r²SCANh run on Si6Sn5Ge in P31m finished: calculated E_gap = 0.86 eV